Calculated properties

Crystal; Space group; Method; Result
ZnIn2GeN4; I-42m, No. 121; Boltzmann equation in r2SCAN; "fractional contribution of intermode tunnelling to κ_ph at room temperature from the phonon Boltzmann equation in r2SCAN 0.37 %; κ_ph anisotropy ratio (max/min, 300 K, r2SCAN-BTE) 1.00; smallest principal value of the lattice thermal conductivity tensor at room temperature calculated with the r²SCAN functional 38.9 W/m·K; average relative linewidth ⟨Γ/ω⟩ at room temperature from the r2SCAN phonon Boltzmann equation 0.76 %; κ_l,avg (300 K, phonon BTE, r2SCAN) 38.95 W/m·K"
SrAlTaO5; C2/c; Boltzmann equation in r2SCAN; "fractional contribution of intermode tunnelling to κ_ph at room temperature from the phonon Boltzmann equation in r2SCAN 9.27 %; lattice thermal conductivity anisotropy κ_max/κ_min at room temperature (r2SCAN) 1.82; smallest principal value of the lattice thermal conductivity tensor at room temperature calculated with the r²SCAN functional 3.22 W/m·K; mean relative phonon linewidth at room temperature (r2SCAN) 2.3 %; κ_l,avg (300 K, phonon BTE, r2SCAN) 4.38 W/m·K"
calcium cadmium zinc sulfide (CaCdZn2S4); I-42m, No. 121; Boltzmann equation in r2SCAN; "fractional contribution of intermode tunnelling to κ_ph at room temperature from the phonon Boltzmann equation in r2SCAN 3.77 %; κ_ph anisotropy ratio (max/min, 300 K, r2SCAN-BTE) 1.39; smallest principal value of the lattice thermal conductivity tensor at room temperature calculated with the r²SCAN functional 3.58 W/m·K; average relative linewidth ⟨Γ/ω⟩ at room temperature from the r2SCAN phonon Boltzmann equation 1.90 %; κ_l,avg (300 K, phonon BTE, r2SCAN) 4.50 W/m·K"
KSb2Se4; P-1, No. 2; Boltzmann equation in r2SCAN+rVV10; "fractional contribution of intermode tunnelling to κ_ph at room temperature from the phonon Boltzmann equation in r2SCAN 27.56 %; κ_ph anisotropy ratio (max/min, 300 K, r2SCAN-BTE) 2.08; κ_lat along the lowest-conductivity axis (T = 300 K, BTE, r²SCAN) 0.40 W/m·K; average relative linewidth ⟨Γ/ω⟩ at room temperature from the r2SCAN phonon Boltzmann equation 4.96 %; κ_l,avg (300 K, phonon BTE, r2SCAN) 0.63 W/m·K"
CdZn4Se4S; Imm2, No. 44; Boltzmann equation in r2SCAN; "fractional contribution of intermode tunnelling to κ_ph at room temperature from the phonon Boltzmann equation in r2SCAN 1.91 %; lattice thermal conductivity anisotropy κ_max/κ_min at room temperature (r2SCAN) 1.35; smallest principal value of the lattice thermal conductivity tensor at room temperature calculated with the r²SCAN functional 8.19 W/m·K; mean relative phonon linewidth at room temperature (r2SCAN) 1.2 %; κ_l,avg (300 K, phonon BTE, r2SCAN) 9.53 W/m·K"
potassium manganese chromium sulfide (K2MnCr2S6); C2/m, No. 12; Boltzmann equation in r2SCAN; "fractional contribution of intermode tunnelling to κ_ph at room temperature from the phonon Boltzmann equation in r2SCAN 5.59 %; average relative linewidth ⟨Γ/ω⟩ at room temperature from the r2SCAN phonon Boltzmann equation 1.16 %"
Ca4Al2Si2O11; C2, No. 5; Boltzmann equation in r2SCAN; "fractional contribution of intermode tunnelling to κ_ph at room temperature from the phonon Boltzmann equation in r2SCAN 25.80 %; κ_ph anisotropy ratio (max/min, 300 K, r2SCAN-BTE) 1.19; κ_lat along the lowest-conductivity axis (T = 300 K, BTE, r²SCAN) 3.21 W/m·K; average relative linewidth ⟨Γ/ω⟩ at room temperature from the r2SCAN phonon Boltzmann equation 2.89 %; mean phonon thermal conductivity at room temperature calculated with the r2SCAN functional 3.5 W/m·K"
GaGe2Sb; I-42d, No. 122; Boltzmann equation in r2SCAN+rVV10; "fractional contribution of intermode tunnelling to κ_ph at room temperature from the phonon Boltzmann equation in r2SCAN 0.87 %; average relative linewidth ⟨Γ/ω⟩ at room temperature from the r2SCAN phonon Boltzmann equation 0.56 %"